Computed values

## monoclinic HfO2(-111) hydroxylated to 2.3 bridged and 2.3 terminal OH groups/nm², surface O atom (bonded to 3 Hf; 1.2 Å below the surface's top heavy atom; one of 3 alike)
r2SCAN ΔSCF on r2SCAN+rVV10 geometries results
remark: its lab check passed, but had no case like this
binding energy Eb of the oxygen 1s level with respect to the vacuum level on a scale anchored to one measured peak: 535.15 eV
O 1s CLS relative to the substrate component: -0.06 eV
initial-state O 1s chemical shift referenced to the substrate signal: -0.11 eV
final-state component of the O 1s CLS (referenced to the substrate line): 0.05 eV

## amorphous SiO2 sandwiched between TiN(001) electrodes with 1.7 additional O atoms/nm², O atom (bonded to 1 Si at 1.60 Å and 1 Ti at 1.88 Å with an angle of 142°; 1.9 Å into the amorphous SiO2 from the electrode's outer plane) in a stack
PBEsol ΔSCF on r2SCAN geometries results
remark: atoms' shifts narrowly missed their lab check; one small model of the interface; the oxide's binding energies are probably too high
O 1s CEBE (zero at EF, scale calibrated to one measured line): 530.53 eV

## hydroxylated monoclinic ZrO2(-111), with 4.5 bridging OH per nm², surface O atom (bonded to 3 Zr; 1.2 Å below the surface's top heavy atom; one of 9 alike)
PBEsol ΔSCF on r2SCAN+rVV10 geometries results
remark: its lab check passed, but had no case like this
binding energy Eb of the oxygen 1s level with respect to the vacuum level on a scale anchored to one measured peak: 534.26 eV
O 1s CLS relative to the substrate component: -0.56 eV

## bare RuAl(110), O atom (in CO; bonded to C) of reacted Co(CO)3(NO) (split into C2CoNO3 (on Al and Ru) and CO (on Ru)), coverage 1.00 per nm²
PBEsol ΔSCF on r2SCAN+rVV10 geometries results
remark: its lab check passed, but had no case like this; other products may be lower
oxygen 1s electron binding energy below the Fermi level after calibration against a single experimental peak: 531.78 eV

## bare α-Al2O3(0001), surface O atom (bonded to 5 Al; 2.2 Å below the adsorbate-free surface's top heavy atom; one of 3 alike) beside intact adsorbed hexafluorobutadiene, coverage 0.73 per nm²
r2SCAN ΔSCF on r2SCAN+rVV10 geometries results
remark: its lab check passed, but had no case like this
O 1s binding energy (referenced to the vacuum level of the adsorbate-free surface, calibrated to one measured line): 535.82 eV
O 1s CLS relative to the substrate component: 0.48 eV
initial-state O 1s chemical shift referenced to the substrate signal: 0.53 eV
final-state component of the O 1s CLS (referenced to the substrate line): -0.05 eV

## α-cristobalite SiO2(101) surface with 4.9 single silanol groups per nm², surface O atom (bonded to H and Si, and to Ta of the adsorbate; donating an H bond to O; 0.2 Å below the adsorbate-free surface's top heavy atom) beside intact adsorbed TaCl5, at a coverage of 0.61/nm²
PBEsol ΔSCF on r2SCAN+rVV10 geometries results
remark: its lab check passed, but had no case like this
O 1s binding energy (referenced to the vacuum level of the adsorbate-free surface, calibrated to one measured line): 539.07 eV
O 1s CLS relative to the substrate component: 1.13 eV

## O-covered Ir(111) (0.25 ML, fcc sites, 2×2), O atom (bonded to Ru, and to Ir of the surface; one of 3 alike) of intact adsorbed RuO4, at a coverage of 0.98/nm²
RPBE ΔSCF on r2SCAN+rVV10 geometries results
remark: its lab check passed, but had no case like this; a bond of the surface opens
oxygen 1s electron binding energy below the Fermi level after calibration against a single experimental peak: 529.75 eV

## amorphous InGaZnO4 with 6.9 OH per nm², surface O atom (bonded to H and In, and to Ga of the adsorbate; 0.1 Å above the adsorbate-free surface's top heavy atom) beside reacted GaMe3 (split into C2H6Ga (on O) and CH3 (on Ga)), coverage 0.86 per nm²
r2SCAN ΔSCF on r2SCAN+rVV10 geometries results
remark: its lab check passed, but had no case like this; one small patch, and a learned potential made the glass; the surface is metastable, as it has a lower form; other products may be lower
O 1s binding energy (referenced to the vacuum level of the adsorbate-free surface, calibrated to one measured line): 536.98 eV
O 1s CLS relative to the substrate component: 2.43 eV
initial-state O 1s chemical shift referenced to the substrate signal: 1.22 eV
final-state component of the O 1s CLS (referenced to the substrate line): 1.21 eV

## hydroxylated tetragonal SrTiO3(001), SrO-ended, with 3.3 OH that bridge two Sr and 3.3 lattice OH per nm², surface O atom (bonded to H and 2 Sr; accepting an H bond from O; level with the surface's top heavy atom; one of 4 alike)
HSE06 ΔSCF on r2SCAN+rVV10 geometries results
remark: its lab check passed, but had no case like this; the real surface's full reconstruction is left out; the surface is metastable, as it has a lower form
binding energy Eb of the oxygen 1s level with respect to the vacuum level on a scale anchored to one measured peak: 534.47 eV
O 1s CLS relative to the substrate component: 1.97 eV

## gaseous trifluoroacetylacetone (enol) (Htfac), O atom (bonded to C; accepting an H bond from O), free molecule
r2SCAN ΔSCF on r2SCAN+rVV10 geometries results
binding energy Eb of the oxygen 1s level with respect to the vacuum level on a scale anchored to one measured peak: 538.03 eV
O 1s BE shift from O with 2 bonded H neighbors in H2O vapor: -1.87 eV
O 1s initial-state shift vs. O bound to 2 H in H2O(g): 0.45 eV
final-state component ΔE_final of the O 1s shift from O bonded to 2 H in H2O gas: -2.32 eV

## p(2×1)-O/Mo(110) (0.5 ML, threefold hollow), surface O atom (bonded to 3 Mo, and to Al of the adsorbate; 0.2 Å above the adsorbate-free surface's top heavy atom; one of 2 alike) beside reacted AlCl3 (split into AlCl2 (on O) and Cl (on Mo)), at a coverage of 0.89/nm²
r2SCAN ΔSCF on r2SCAN+rVV10 geometries results
remark: its lab check passed, but had no case like this; other products may be lower
oxygen 1s electron binding energy below the Fermi level after calibration against a single experimental peak: 530.95 eV

## hydroxyl-terminated MgO(111) with 13.1 bridging OH groups per square nanometer, O atom (in C2F3O2; bonded to C; accepting 2 H bonds from O) of the adsorbed product of the step OH* + CF3COOH → O2CCF3* + H2O, at a coverage of 1.09/nm²
HSE06 ΔSCF on r2SCAN+rVV10 geometries results
remark: its lab check passed, but had no case like this; the product may have lower forms; less sure, as electrons probably drifted into a level that the hole pulls down
O 1s binding energy (referenced to the vacuum level of the adsorbate-free surface, calibrated to one measured line): 535.38 eV
O 1s CLS relative to the substrate component: 3.30 eV

## 4H-SiC(0001), with one OH on each top Si atom, surface O atom (bonded to H and Si, and to Hf of the adsorbate; donating an H bond to O; level with the adsorbate-free surface's top heavy atom; one of 3 alike) beside intact adsorbed HfI4, coverage 1.02 per nm²
PBEsol ΔSCF on r2SCAN+rVV10 geometries results
remark: its lab check passed, but had no case like this; an idealized termination
O 1s binding energy (referenced to the vacuum level of the adsorbate-free surface, calibrated to one measured line): 537.18 eV

## (2×1)-reconstructed Si(100) surface with one Si–OH and one Si–H per dimer, all Si–OH on the same side of the row, O atom (in a molecule with no bond to the surface; bonded to H and C; accepting an H bond from O, donating an H bond to O) of intact adsorbed iPrOH, at a coverage of 0.85/nm²
HSE06 ΔSCF on r2SCAN+rVV10 geometries results
O 1s binding energy (referenced to the vacuum level of the adsorbate-free surface, calibrated to one measured line): 536.99 eV

## OH/H-terminated Si0.5Ge0.5(100) (OH on Si and H on Ge of each dimer, alternating sides along the row), O atom (bonded to 2 Si of the surface; one of 3 alike) of reacted O3 (split into 3 × O (on Si)), at a coverage of 0.82/nm²
r2SCAN ΔSCF on r2SCAN+rVV10 geometries results
remark: one random arrangement of the alloy; other products may be lower
O 1s binding energy (referenced to the vacuum level of the adsorbate-free surface, calibrated to one measured line): 535.48 eV

## bare Ta(110), O atom (in C2H3O; bonded to C, and to 3 Ta of the surface) of reacted acetic acid (split into C2H3O (on Ta) and OH (on Ta)), coverage 0.81 per nm²
PBEsol ΔSCF on r2SCAN+rVV10 geometries results
remark: other products may be lower
oxygen 1s electron binding energy below the Fermi level after calibration against a single experimental peak: 532.26 eV

## amorphous SiO2 capped with amorphous HfO2 (model no. 2), mean line of the regular O atoms inside the amorphous HfO2 in a stack
r2SCAN ΔSCF on HSE06 geometries results
remark: one small model of the interface
O 1s binding energy relative to the valence band maximum of amorphous HfO2, calibrated to one measured peak: 528.26 eV

## clean Ge(100)-p(2×2) surface with asymmetric dimers, O atom (bonded to 3 Ge of the surface) of reacted O3 (split into O (on Ge) and O2 (on Ge)), at a coverage of 0.78/nm²
PBEsol ΔSCF on r2SCAN+rVV10 geometries results
remark: other products may be lower
O 1s binding energy (referenced to the vacuum level of the adsorbate-free surface, calibrated to one measured line): 535.79 eV

## amorphous HfO2 on amorphous InGaZnO4, mean line of the regular O atoms inside the amorphous InGaZnO4 in a stack
PBEsol ΔSCF on HSE06 geometries results
remark: one small model of the interface
O 1s binding energy relative to the valence band maximum of amorphous InGaZnO4, calibrated to one measured peak: 528.93 eV

## adsorbate-free Co(0001), O atom (bonded to 3 Co of the surface) of adsorbed atomic O, at a coverage of 1.19/nm²
RPBE ΔSCF on r2SCAN+rVV10 geometries results
oxygen 1s electron binding energy below the Fermi level after calibration against a single experimental peak: 529.53 eV

## Hf0.5Zr0.5O2-on-SiO2 dielectric stack on the (001) surface of silicon, mean line of the regular O atoms inside the amorphous SiO2 on the channel's upper face in a stack
PBEsol ΔSCF on HSE06 geometries results
remark: one small model of the interface
XPS binding energy of O 1s from the silicon valence-band edge, calibrated to a single measured peak: 532.45 eV

## MIM structure with a monoclinic ZrO2(010) dielectric, TiN(001) electrodes and 5.5 × 10¹⁴ cm⁻² of excess O, O atom (bonded to 1 Ti at 1.98 Å and 2 Zr at 2.08 to 2.17 Å; 0.9 Å from the defect's centre; 2.0 Å into the monoclinic ZrO2(010) from the electrode's outer plane) at an O vacancy (2.0 Å into the monoclinic ZrO2(010) from the electrode's outer plane) in a stack
LAK ΔSCF on r2SCAN geometries results
remark: atoms' shifts narrowly missed their lab check; one small model of the interface; includes a wider rearrangement of the stack; atoms move off their sites; the defect has rebonded away from its first site; the oxide's binding energies are probably too high
O 1s CEBE (zero at EF, scale calibrated to one measured line): 530.33 eV

## Ru(0001)-p(2×2)-O (θ = 1/4, hcp sites), surface O atom (bonded to 3 Ru, and to Ga of the adsorbate; level with the adsorbate-free surface's top heavy atom) beside intact adsorbed GaMe3, at a coverage of 0.99/nm²
PBEsol ΔSCF on r2SCAN+rVV10 geometries results
remark: its lab check passed, but had no case like this; at best metastable, as a reacted form is lower
oxygen 1s electron binding energy below the Fermi level after calibration against a single experimental peak: 530.71 eV

## monoclinic HfO2(010) between Mo(110) electrodes, O atom (bonded to 3 Hf at 2.02 to 2.17 Å; 4.4 Å into the monoclinic HfO2(010) from the electrode's outer plane) in a stack
LAK ΔSCF on r2SCAN geometries results
remark: atoms' shifts narrowly missed their lab check; one small model of the interface; the oxide's binding energies are probably too high
O 1s CEBE (zero at EF, scale calibrated to one measured line): 530.69 eV